First-principles data

Within optB88-vdW//r²SCAN+rVV10, the reaction HfCp(NMe2)3 → C11H22HfN3* + H* (by C-H scission; HfCp(NMe2)3 = (cyclopentadienyl)tris(dimethylamido)hafnium) at a full inhibitor layer of HCOOH (bound by HCOOH → CHO2* + ½ H2; 7.4 per nm²), less one molecule per cell, on bare (110) face of tungsten (slab cell with a surface area of 1.48 nm²) (remark: not checked against measurements; a product has no bond to the surface, and might desorb) is found to have an energy change of reaction from isolated reactants to adsorbed products of -0.27 eV.
Within r2SCAN meta-GGA, an O atom (neighbours Ga at 1.85 Å (which has 4 O), Zn at 1.98 Å (4 O), In at 2.17 Å (6 O)) in reduced-density amorphous InGaZnO4 (ρ = 5.24 g cm⁻³) (no defects, quench #8) (remark: not checked against measurements; a learned potential made the glass) is found to have an initial-state O 1s core-level shift (CLS) from the mean O binding energy in the defect-free film of -0.46 eV.
Within r²SCAN on HSE06 geometries, O on N's site next to interstitial O in β-Si3N4 (P63/m) (charge 0, spin 1/2, on the N site with 3 Si at a mean 1.73 Å, about Cs symmetry, nucleus: N with 3 Si at 1.71 to 1.74 Å, 2.58 Å from the atom with the most spin) is found to have a ¹⁴N nuclear quadrupole coupling constant of -1.96 MHz and a Voronoi spin population of the atom of 0.046 electrons.
A freestanding (100) thin film (t = 3.04 nm) of Rh (Fm-3m) (16-layer slab at 300 K, current in the [011] direction) was studied in RPBE on rescaled r²SCAN geometries (remark: not checked against measurements), where its conductance per unit width in the ballistic limit equals 70.3 G₀/nm, its ballistic conductance per unit cross-sectional area equals 1.77 ×10¹⁵ S/m², its bulk-normalized ballistic conductance per area equals 0.782 and its fraction of bulk conductivity at the same constant scattering time equals 0.630.
Within rev-vdW-DF2, an ordered monolayer of the carboxylic acid C13H23F3O2 (R-COOH → RCOO* + ½ H2, R = 12,12,12-trifluorododecyl) on Ru(0001) (clean surface) (remark: not checked against measurements; a small difference, which magnifies errors) is found to have a reaction energy per additional molecule as coverage goes from 3.17 to 3.97 nm⁻² (negative if favourable) of -2.5 eV and a reaction energy per additional molecule as coverage goes from 3.97 to 4.54 nm⁻² (negative if favourable) of -2.7 eV.
Within PBEsol on r²SCAN geometries, an extra Sb atom in OSG (SiCOH) in which one quarter of the bridges are CH2 (defect charge 0, energetically preferred site of each cell, arithmetic mean over cells) (remark: not checked against measurements; the glass is a bond-switching model) is found to have a solution energy referenced to bulk Sb of 2.31 eV and an incorporation energy relative to an isolated Sb atom of -0.79 eV.
the reaction C2H2* → 2 CH* on Co(0001) was studied in r²SCAN+rVV10//rev-vdW-DF2 (remark: the same calculation in rev-vdW-DF2 missed its lab check), where its activation energy from the adsorbed reactant equals 1.60 eV and its transition-state level on the energy profile, with the gas-phase reactant as zero equals -1.51 eV.
the reaction Cl2* → 2 Cl* on Si-terminated CoSi2(111) was studied in r²SCAN+rVV10//rev-vdW-DF2 (remark: the same calculation in rev-vdW-DF2 missed its lab check; no saddle, as the path falls straight to the products; a reactant or product has no intact minimum), where its maximum energy along the proposed reaction path, relative to the gas-phase reactant equals -0.49 eV.